When Mo$_5$Ni$_2$ intermetallic (C2/m) (pressurized to 9 GPa) is calculated with HISS, the calculated electronic band gap is 0.00 eV.
We ran DFT (PBEsol) on Rh$_2$Ni$_3$ intermetallic (Immm) (ε$_{biax}$ = +1.5% in the (001) plane, all other strains zero) (remark: doubtful) and found that its maximum atom-resolved spin moment is 0.539 Bohr magnetons and its strain energy per atom is 8.063 meV atom⁻¹.
We ran mTASK on Hf$_2$S$_7$SeZr$_2$ (P3m1) (under uniaxial strain of +2% in the [0001] direction) and found that its CBM effective mass is 0.71 m_0.
We ran DFT (LDA) on scandium disilicide (P6/mmm) and found that its electronic DOS in a window of about ±0.2 eV centered on the Fermi energy is 0.577 states/eV per atom, its average electron speed at the Fermi level is 6.387 10⁵ m/s and its energy relative to the Cmcm phase is 171.4 meV atom⁻¹.